Simulation summary

## gaseous TiCp2Me2, name: bis(cyclopentadienyl)dimethyltitanium
ωB97X-D3(BJ) results
minimum Ti–C distance between central atom and ligand: 2.140 Å
longest Ti–C distance from the central atom to a ligand: 2.399 Å
angle subtended at Ti by two C atoms: 90 deg
∠(C–Ti–Cp_cent): 106 deg
angle subtended at Ti by the centres of the cyclopentadienyl rings: 135 deg

## gaseous TiCpF3
PBE0-D3(BJ) results
minimum Ti-C distance from the central atom to a ligand: 2.357 Å
longest center-to-ligand Ti-C distance: 2.365 Å
distance from the central Ti to the ligand F atom: 1.769 Å
IAO atomic charge at the Ti center: 1.65 e
QTAIM charge on the central Ti: 2.29 e